compound	system	functional	remark	segregation energy at the most favourable site relative to the corresponding bulk RuAl site, negative if bound [eV]
substitutional Cl on the Al site at the Σ7(321)[-111] symmetric tilt grain boundary in CsCl-type RuAl	GB solute coverage = 1.0 atoms nm⁻²	PBEsol	not checked against measurements	-0.91